Computed values

- AcH9Re (No. 194): r²SCAN reflectivity for light of wavelength 450 nm 14 %, reflectivity for light of wavelength 550 nm 25 %, reflectivity for light of wavelength 633 nm 19 %, reflectivity for light of wavelength 650 nm 19 %